Calculated properties

formula, case, method, remark, result
Ga substituting for Ru in amorphous Ru₇₀Ta₃₀, averaged over sites, RPBE on r²SCAN geometries, not checked against measurements; a learned potential made the glass; sites were chosen for an easy hop of the host's atom, "binding energy with an adjacent ruthenium vacancy, positive when binding is favorable 0.26 eV; barrier to jump into a neighbouring Ru vacancy 0.14 eV"
aqueous deprotonation reaction [Bi(C₂O₄)(H₂O)₆]⁺ → [Bi(C₂O₄)(OH)(H₂O)₃] + H⁺ + 2 H₂O, "ligand, in any protonation state: oxalate", PBE0-D3(BJ)/SMD//B3LYP-D4 with no outer waters and a literature proton hydration energy, the same calculation in ωB97M-V/SMD missed its lab check; the method's mean absolute error on like measurements is 4.1 log units, pK_a at 25 °C 0.3
an O vacancy near the interface of SiO2 on the polar faces of 4H-SiC, "3.1 Å into the amorphous SiO2 from interface 1, the Si face, (0001), of 4H-SiC against SiO2, total charge 0, reaction: Si-Si + a free H atom → Si• + H-Si, or a bridge of H", r²SCAN+rVV10 + transition-state theory with a kT/h prefactor, one path at one site in one model; the reactants have a lower arrangement; not checked against measurements, "log10 kf (kf in s⁻¹, ZPE-corrected) at 125 °C 3.2; log10 kf (kf in s⁻¹, ZPE-corrected) at 400 °C 7.4"
the reaction Mo(CH2CHCHCH2)2(CH2CHCHCH)* → Mo(CH2CHCHCH2)2* + CH2CHCHCH* on Mo(110), -, harmonic transition-state theory on rev-vdW-DF2, this method missed its lab check on barriers, "200 °C forward rate constant, log10(k/s⁻¹) -7.4; 300 °C forward rate constant, log10(k/s⁻¹) -3.7; 400 °C forward rate constant, log10(k/s⁻¹) -1.1; common logarithm of the rate constant of the back reaction in s⁻¹ per site, at 300 °C and unit coverages -2.9"